Task: estimate the HSE06 hybrid DFT result for MgCN₂ (R3̄m).
Answer: calculated electronic band gap 5.15 eV

Task: estimate the HSE06 hybrid DFT result for CoGa3(BO3)4 (R-3).
Answer: calculated electronic band gap 4.42 eV

Q: What does r2SCAN+U give for LiBi₇Ni₃SeO₂₄ (P2)?
A: The calculated electronic band gap is 0.07 eV.

Q: What does r2SCAN meta-GGA give for Gd₈RhTa₇O₃₂ (P1)?
A: The calculated electronic band gap is 0.73 eV.

Q: What does HSE06 hybrid DFT give for Sn5V6O24 (P1)?
A: The calculated electronic band gap is 3.37 eV.

Q: What does DD-r2SCANH with spin-orbit coupling give for SrSnSe₂ (R3̄m)?
A: The calculated electronic band gap is 1.77 eV.

Q: What does an optimally tuned hybrid with spin-orbit coupling give for HgF₂ (P4₂/mnm)?
A: The calculated electronic band gap is 4.19 eV.

Q: What does r2SCAN+rVV10 give for CsPmTe₂ (R3̄m) (remark: 4f levels left out)?
A: The calculated electronic band gap is 1.51 eV.